DFT results

crystal	case	functional	remark	BDE at 0 K [eV]
the gas-phase dissociation Nb(OEt)5 → Nb(OEt)4 + OEt	-	B2GP-PLYP-D3(BJ)//ωB97X-D3(BJ)	not checked against measurements; a structure keeps a stray imaginary mode	4.04
Mo(CO)2 + H channel of gas-phase MoH(CO)2 dissociation	-	PBE0-D3(BJ)//ωB97X-D3(BJ)	not checked against measurements; a ground state's spin is unsure	2.70
the gas-phase dissociation PH(NH2) → PH + NH2	-	CCSD(T)//ωB97X-D3(BJ)	not checked against measurements; a structure keeps a stray imaginary mode	3.22
GaCl(OH2)(g) dissociating to GaCl(g) and H2O(g)	-	ωB97M-V//ωB97X-D3(BJ)	not checked against measurements	0.30
reaction SrH(g) → Sr(g) + H(g)	-	ωB97M-V//ωB97X-D3(BJ)	not checked against measurements	1.64
SeO2 + O channel of gas-phase SeO3 dissociation	-	ωB97M-V//ωB97X-D3(BJ)	not checked against measurements	1.94
gas-phase dissociation HfCp(OMe)2 → Hf(OMe)2 + Cp	-	PBE0-D3(BJ)//ωB97X-D3(BJ)	not checked against measurements	4.25
gas-phase dissociation Al(EtCp)Me → AlMe + EtCp	-	PBE0-D3(BJ)//ωB97X-D3(BJ)	not checked against measurements	2.08
gas-phase dissociation GaMe(OtBu) → Ga(OtBu) + CH3	-	ωB97M-V//ωB97X-D3(BJ)	not checked against measurements	0.86
SiHClBr + H channel of gas-phase SiH2ClBr dissociation	-	PBE0-D3(BJ)//ωB97X-D3(BJ)	not checked against measurements	3.63
gas-phase dissociation RhCp(cod) → RhCp + cod	cod: 1,5-cyclooctadiene	ωB97M-V//ωB97X-D3(BJ)	not checked against measurements	3.38
gas-phase dissociation GeH3Me → GeH3 + CH3	-	r²SCAN-D4//ωB97X-D3(BJ)	not checked against measurements	3.06
CHClBr + H channel of gas-phase CH2ClBr dissociation	-	ωB97M-V//ωB97X-D3(BJ)	not checked against measurements	4.09
the gas-phase dissociation Rh(C5Me5)(cod) → Rh(cod) + C5Me5	cod: 1,5-cyclooctadiene	PBE0-D3(BJ)//ωB97X-D3(BJ)	not checked against measurements	3.83
gas-phase dissociation Ti(OEt)4 → Ti(OEt)3 + OEt	-	B2GP-PLYP-D3(BJ)//ωB97X-D3(BJ)	not checked against measurements; a structure keeps a stray imaginary mode	4.18
ZrF2Cl + Cl channel of gas-phase ZrF2Cl2 dissociation	-	CCSD(T)//ωB97X-D3(BJ)	not checked against measurements	5.00
the gas-phase dissociation Zr(NMe2) → Zr + NMe2	-	r²SCAN-D4//ωB97X-D3(BJ)	not checked against measurements; a ground state's spin is unsure; an atom's spin-orbit lowering may be too small	3.41
gas-phase dissociation Hf(EtCp)(NMe2)2 → Hf(EtCp)(NMe2) + NMe2	-	ωB97M-V//ωB97X-D3(BJ)	not checked against measurements; spin-contaminated	3.91
AsF2 + Br channel of gas-phase AsF2Br dissociation	-	r²SCAN-D4//ωB97X-D3(BJ)	not checked against measurements	2.96
gas-phase dissociation CH2=C=CH2 → CH2C≡CH + H	parent molecule: allene	ωB97M-V//ωB97X-D3(BJ)	not checked against measurements	3.88
gas-phase dissociation GaCl2(OPh) → GaCl2 + OPh	-	ωB97M-V//ωB97X-D3(BJ)	not checked against measurements	2.87
TaO(OH)2(g) dissociating to TaO(OH)(g) and OH(g)	-	ωB97M-V//ωB97X-D3(BJ)	not checked against measurements; spin-contaminated	5.51
gas-phase dissociation TaCl4(OSiMe3) → TaCl3(OSiMe3) + Cl	-	r²SCAN-D4//ωB97X-D3(BJ)	not checked against measurements	4.10
the gas-phase dissociation GeH2(OMe2) → GeH2 + Me2O	-	r²SCAN-D4//ωB97X-D3(BJ)	not checked against measurements	0.77